(100) cubic Ga1 Si23 surface in Pm-3n, top layer 2 Si, then 4 Si
functional: DFT (r2SCAN)
vacuum work function: 5.0 eV

ScTi2Cu4 in I4/mmm, (110) surface, ending in ScTi2Cu4 over ScTi2Cu4
functional: DFT (r2SCAN)
vacuum work function: 4.2 eV